## elpasolite Cs2NaLaCl6
r2SCAN+rVV10 results
volume: 32 Å³ per atom

## Li2NiH2 in I4/mmm
DFT (r2SCAN) results
volume: 8 Å³ per atom

## TlBiTe2 in R-3m
DFT (r2SCAN) results
volume: 36 Å³ per atom

## Nb3VB4O16 in P-4m2
DFT (r2SCAN) results
volume: 9 Å³ per atom

## rhombohedral BeTiO3 in R-3c, No. 167
DFT (r2SCAN) results
volume: 9 Å³ per atom

## orthorhombic WFeP in Pnma, No. 62, spin-unpolarized
DFT (r2SCAN) results
volume: 12 Å³ per atom

## hexagonal PbPrCl5 in P-6m2, No. 187
r2SCAN+rVV10 results
volume: 26 Å³ per atom

## Cu3Ge4Te2I7 in P3m1
HSE06+D3 results
volume: 29 Å³ per atom